First-principles data

* Ge(110):Cl, reaction BH3(g) + Cl* → BH2* + HCl(g) (exchange with a surface group; the two bonds swap partners) at a surface Ge atom, 1.36 nm² supercell: RPBE//r2SCAN+rVV10 (remark: not checked against measurements; includes the strain of a crowded layer) adsorption energy before reaction (negative if bound) 0.08 eV, reaction energy (from the separated reactants to the separated products) -0.39 eV
* SiO2(101) surface (α-cristobalite) bearing 4.9 OH/nm² as single silanols, reaction O-BH2* + O3 → O-BH(OOOH)* (oxidant's insertion; following O-H* + BH3 → O-BH2* + H2; the grafted B is bonded to one O of the surface), 1.63 nm² supercell: rev-vdW-DF2//r2SCAN+rVV10 (remark: not checked against measurements) adsorption energy before reaction (negative if bound) -0.29 eV, reaction energy (from the separated reactants to the product) -3.97 eV